DFT results

At the r2SCAN+rVV10 level, MgCd$_{3}$TeS$_{3}$ [P3m1, no. 156] shows a bulk modulus K of 55 GPa. According to r2SCAN+rVV10, MgGeAs$_{2}$ [I$\bar{4}$2d, no. 122] has a G of 29 GPa and a Young's modulus of 75 GPa.